{"formula": "orthorhombic CoNi4Ag3", "sg": "Cmm2", "case": "with the lattice vectors of CoNi4Cu3", "xc": "PBEsol+DMFT", "largest lasting magnetic moment of any d shell in the paramagnetic regime [Bohr magnetons]": 1.123, "highest instantaneous on-site magnetic moment of the d electrons [Bohr magnetons]": 1.658, "effective mass enhancement": 2.427}